First-principles data

PET-OMAD-S (machine-learned potential) run on ordered AlSb₀.₈As₀.₂ [R-3m] finished: ΔE_f = -0.02 eV atom⁻¹
optB86b-vdW run on CaCrMnP₂ [I-4m2] (remark: doubtful: it includes the strain energy of another functional's geometry) finished: ΔE_f = -0.75 eV atom⁻¹
LDA run on Au₄Bi₄Ca [I4/m] finished: ΔE_f = -0.16 eV atom⁻¹
RPA@r2SCAN run on GeOPb₃ [Pm-3m] finished: ΔE_f = -0.16 eV atom⁻¹
PET-OMAD-S (machine-learned potential) run on HfZr3Ti3Al [P3m1] finished: ΔE_f = -0.07 eV atom⁻¹
LAK run on Li9NS3 [Pm-3m] finished: ΔE_f = -1.18 eV atom⁻¹
PET-MAD-S 1.6 (machine-learned potential) run on Ba₂Mg₅Si₃ [P4mm] finished: ΔE_f = -0.34 eV atom⁻¹
SevenNet-0 (machine-learned potential) run on ScRhCoSi2 [F222] finished: ΔE_f = -0.93 eV atom⁻¹
rMS-RPBEl run on Cu₆Ni [R-3] finished: ΔE_f = 0.01 eV atom⁻¹
r²SCAN run on AsSc₅Se₄ [Immm] finished: ΔE_f = -1.81 eV atom⁻¹
PBEsol run on O₆SnTa₂ [C2/c] finished: ΔE_f = -2.56 eV atom⁻¹
MACE-MPA-0 (machine-learned potential) run on AsB₄N₂P [Cm] finished: ΔE_f = -0.09 eV atom⁻¹
SCAN+rVV10 run on Bi₂In₂S₉Sb₂ [C2/m] finished: ΔE_f = -0.46 eV atom⁻¹
PBEsol run on As₄Fe₂MoTi [Pm] finished: ΔE_f = -0.37 eV atom⁻¹
AM05 run on Hf2Se [P63/mmc] finished: ΔE_f = -0.85 eV atom⁻¹
MS-B86bl run on Pb2FeBiO6 [Fm-3m] (remark: doubtful) finished: ΔE_f = -0.85 eV atom⁻¹
PBEsol run on MoNb₂O₆ [P-31m], P-31m order with 33% unlike pairs finished: ΔE_f = -2.42 eV atom⁻¹
SOGGA run on CdInAsS [R3m] finished: ΔE_f = -0.35 eV atom⁻¹
PBEsol run on IrLu₆SeTe [P-62c] finished: ΔE_f = -0.85 eV atom⁻¹
PET-OMat-S (machine-learned potential) run on Ru₅Ti₃ [P4/mmm] finished: ΔE_f = -0.35 eV atom⁻¹
r²SCAN run on ordered In₀.₅Ga₀.₅Al₄As₂Bi₃ [Pm] finished: ΔE_f = -0.17 eV atom⁻¹
PET-OMAD-S+D3(BJ) (machine-learned potential) run on Ga₂Se₄Te [C2/m] finished: ΔE_f = -0.39 eV atom⁻¹
HSE06 run on Ti4TaCrC4 [P3m1] (remark: doubtful) finished: ΔE_f = -0.63 eV atom⁻¹
SCAN run on MgZr3As [Pm-3m] finished: ΔE_f = -0.12 eV atom⁻¹